DFT results

Compound & Space group & Case & Method & Result \\
\hline
In$_2$NP & P$\bar{4}$m2, no. 115 & - & r²SCAN & polycrystalline shear modulus in the Voigt-Reuss-Hill approximation 38.97 GPa; E$_{VRH}$ 102.9 GPa; second-order elastic constant C$_{11}$ 161.6 GPa; second-order elastic constant C$_{12}$ 58.68 GPa; second-order elastic constant C$_{13}$ 79.01 GPa; second-order elastic constant C$_{33}$ 109.2 GPa \\
Ti3AlGe & Pm-3m & - & PET-MAD-S 1.6 (machine-learned potential) & polycrystalline shear modulus in the Voigt-Reuss-Hill approximation 28.83 GPa; E$_{VRH}$ 78.41 GPa; second-order elastic constant C$_{11}$ 254.5 GPa; second-order elastic constant C$_{12}$ 12.58 GPa; second-order elastic constant C$_{44}$ 4.17 GPa; Voigt-Reuss-Hill Poisson ratio ν$_{VRH}$ 0.360 \\
ordered GaP$_{0.5}$As$_{0.25}$Sb$_{0.25}$ & P$\bar{4}$2m, no. 111 & in the In$_4$P$_2$AsSb lattice & GFN1-xTB (tight binding) & polycrystalline shear modulus in the Voigt-Reuss-Hill approximation 23.99 GPa; E$_{VRH}$ 55.57 GPa; second-order elastic constant C$_{11}$ 53.81 GPa; second-order elastic constant C$_{12}$ 14.19 GPa; second-order elastic constant C$_{13}$ 13.20 GPa; second-order elastic constant C$_{33}$ 55.09 GPa \\
Mo$_3$Cr$_3$Sn$_2$ & R32, no. 155 & - & PET-OMat-S (machine-learned potential) & polycrystalline shear modulus in the Voigt-Reuss-Hill approximation 66.14 GPa; E$_{VRH}$ 172.4 GPa; second-order elastic constant C$_{11}$ 209.5 GPa; second-order elastic constant C$_{12}$ 75.34 GPa; second-order elastic constant C$_{13}$ 131.5 GPa; second-order elastic constant C$_{33}$ 254.6 GPa \\
Fe$_2$CoPd & Cmmm, no. 65 & - & MACE-MPA-0 (machine-learned potential) & polycrystalline shear modulus in the Voigt-Reuss-Hill approximation 59.31 GPa; E$_{VRH}$ 157.6 GPa; Voigt-Reuss-Hill Poisson ratio ν$_{VRH}$ 0.329; polycrystalline longitudinal elastic wave velocity v$_l$ 5.109 km/s; polycrystalline shear wave velocity 2.581 km/s; elastic-constant Debye temperature T$_D$ 367.2 K \\
Ta$_2$Mo$_2$Co$_{11}$Ni & Amm2, no. 38 & - & MACE-MPA-0 (machine-learned potential) & polycrystalline shear modulus in the Voigt-Reuss-Hill approximation 105.8 GPa; E$_{VRH}$ 275.4 GPa; Voigt-Reuss-Hill Poisson ratio ν$_{VRH}$ 0.301; polycrystalline longitudinal elastic wave velocity v$_l$ 5.815 km/s; polycrystalline shear wave velocity 3.101 km/s; elastic-constant Debye temperature T$_D$ 451.9 K \\
In$_7$CCl$_{12}$ & R$\bar{3}$, no. 148 & - & PET-MAD-S 1.6 (machine-learned potential) & polycrystalline shear modulus in the Voigt-Reuss-Hill approximation 9.05 GPa; E$_{VRH}$ 24.23 GPa; second-order elastic constant C$_{11}$ 36.37 GPa; second-order elastic constant C$_{12}$ 16.84 GPa; second-order elastic constant C$_{13}$ 18.57 GPa; second-order elastic constant C$_{33}$ 45.94 GPa \\
InAl2As3 & P3m1 & - & r²SCAN & polycrystalline shear modulus in the Voigt-Reuss-Hill approximation 38.55 GPa; E$_{VRH}$ 97.52 GPa; second-order elastic constant C$_{11}$ 127.1 GPa; second-order elastic constant C$_{12}$ 42.96 GPa; second-order elastic constant C$_{13}$ 35.60 GPa \\